Formula  Space group  Functional  Remark  Alloy formation enthalpy from the P3m1 parent compounds Al2Se3 and Al2S3 [meV per atom]
Al4SeS5  Cm, No. 8  r²SCAN+D4  doubtful: it includes the strain energy of another functional's geometry  1.166